Computed values

Zn<sub>5</sub>CdSe<sub>6</sub> (P3m1, no. 156) by DFT-LDA -> bulk modulus 68 GPa
ordered Ta<sub>0.5</sub>Nb<sub>0.5</sub>P<sub>2</sub> (Cm, no. 8) by GGA-PBE -> bulk modulus 159 GPa
HfZrSi2C4 (Cm) by PET-MAD-S 1.6 (machine-learned potential) -> bulk modulus 176 GPa
Si<sub>8</sub>C<sub>7</sub>Ge (Pm, no. 6) by PET-MAD-S 1.6 (machine-learned potential) -> bulk modulus 192 GPa
PdCoFe<sub>2</sub> (P4/mmm, no. 123) by SevenNet-0 (machine-learned potential) -> bulk modulus 141 GPa
SnC<sub>3</sub>Si<sub>8</sub> (Cm, no. 8) by PET-OMat-S (machine-learned potential) -> bulk modulus 66 GPa
Nb<sub>4</sub>C<sub>5</sub> (I4/m, no. 87) by PET-OMAD-S (machine-learned potential) -> bulk modulus 234 GPa
Rh<sub>3</sub>Hf<sub>3</sub>Si<sub>2</sub>Ge (P-6, no. 174) by PET-MAD-S 1.6 (machine-learned potential) -> bulk modulus 174 GPa
PdCoGeSi (P2<sub>1</sub>, no. 4) by MACE-MPA-0 (machine-learned potential) -> bulk modulus 113 GPa
Ti<sub>2</sub>Mg<sub>4</sub>SiGeO<sub>12</sub> (R3, no. 146) by rigid-ion Morse (force field) -> bulk modulus 177 GPa
ordered In<sub>0.5</sub>Al<sub>0.5</sub>N (Pmn2<sub>1</sub>, no. 31) by PET-OMAD-S (machine-learned potential) -> bulk modulus 160 GPa
Al6As5Sb (P3m1) by MACE-MPA-0 (machine-learned potential) -> bulk modulus 76 GPa
Zn<sub>2</sub>MgSrRb<sub>4</sub>F<sub>12</sub> (I4/mmm, no. 139) by PET-MAD-S 1.6 (machine-learned potential) -> bulk modulus 65 GPa
Al<sub>3</sub>GaSbAs<sub>3</sub> (Amm2, no. 38) by GGA-PBEsol -> bulk modulus 64 GPa
SnTiCo<sub>2</sub>O<sub>6</sub> (R3, no. 146) by rigid-ion Morse (force field) -> bulk modulus 148 GPa
GaBAsN (Cm, no. 8) by GGA-PBEsol -> bulk modulus 144 GPa